DFT results

We ran r²SCAN on HSE06 geometries on Ca at the Al position next to the Al vacancy (Ca_{Al}–V_{Al}) in α-alumina (charge -3, spin 1/2, about C1 symmetry, nucleus: O with 2 Al at 1.79 to 1.83 Å and 1 Ca at 2.07 Å, with the most spin) (remark: in a test radical the isotropic part was over 25% off the all-electron value) and found that its isotropic ¹⁷O hyperfine coupling a is -109 MHz and its axial ¹⁷O hyperfine coupling b (A∥ = a + 2b) is -98.5 MHz.
We ran PBEsol on HSE06 geometries on Ti at the Hf position (Ti_{Hf}) in o-hafnium oxide (Pca21) (charge -1, spin 1/2, about C1 symmetry, nucleus: O with 2 Hf at 2.02 to 2.10 Å and 1 Ti at 2.10 Å, 2.1 Å from the atom with the most spin) (remark: the electron may be partly the host's own) and found that its isotropic ¹⁷O hyperfine coupling a is 3.40 MHz, its axial ¹⁷O hyperfine coupling b (A∥ = a + 2b) is -1.47 MHz, its quadrupole coupling eQVzz/h of ¹⁷O is 1.32 MHz and its net spin on the atom (in its Voronoi cell) is 0.010 electrons.
When Ga on Zr's site next to a vacancy of O in monoclinic ZrO2 (P21/c) (charge 0, spin 1/2, on the O site with 3 Zr at a mean 2.09 Å, about C1 symmetry, nucleus: O with 1 Ga at 1.91 Å and 2 Zr at 2.04 to 2.16 Å, 4.04 Å from the atom with the most spin) is calculated with DD-PBE0 on HSE06 geometries (remark: this charge is never the stable one), the isotropic ¹⁷O hyperfine coupling a is -19.7 MHz, the axial ¹⁷O hyperfine coupling b (A∥ = a + 2b) is -2.44 MHz, the quadrupole coupling eQVzz/h of ¹⁷O is -2.70 MHz and the net spin on the atom (in its Voronoi cell) is 0.031 electrons.